With PET-OMat-S (machine-learned potential), we obtain for hexagonal La$_{3}$NiIr$_{2}$Zn$_{3}$ intermetallic (space group P$\bar{6}$2m, no. 189) a bulk modulus K of 85 GPa.
With WC, we obtain for the (010) facet of orthorhombic zirconium cobalt germanide (ZrCoGe) (space group Pnma, no. 62) (slab thickness = 7.8 Å) a calculated VBM–CBM gap of 0.0 eV.
With r2SCAN+rVV10, we obtain for a two-dimensional (2D) nanosheet of rhombohedral chromium manganese telluride (CrMn$_{3}$Te$_{8}$) (space group R$\bar{3}$m, no. 166) (1 ML) a D(E) averaged from about 0.2 eV below to about 0.2 eV above E$_{F}$ of 0.280 states/eV per atom, an electron spin polarization in an energy window around E$_{F}$ of 63.19 % and a maximum spin magnetic moment on a single atom of 3.513 μ_B.
Calculations on Y2ScIrGa3Sn2 (space group Amm2) with HSE yield a calculated VBM–CBM gap of 0.0 eV.
Calculations on the (010) facet of orthorhombic Ag$_{2}$In intermetallic (space group Pnma, no. 62) (slab thickness = 4.2 Å) with HSE yield a vacuum work function of 4.1 eV.
With MN15-L, we obtain for an aluminum-on-manganese substitution in K2MnH6 (space group #225) (1 in every 4 substituted) a maximum spin magnetic moment on a single atom of 3.660 μ_B.
Calculations on the (010) surface of BaPtBi3 (space group Pmn21) (6.5 Å film) with vdW-DF-C09 (remark: doubtful: it includes the strain energy of another functional's geometry) yield a surface formation energy of 0.5 J/m2.
With vdW-DF-cx, we obtain for a neutral Sr vacancy in Sr3SbBr3 (space group Pm-3m) (28-atom cell) a calculated widest band gap in the vicinity of the Fermi level of 1.851 eV and a calculated gap between the highest occupied and lowest unoccupied levels of 0.000 eV.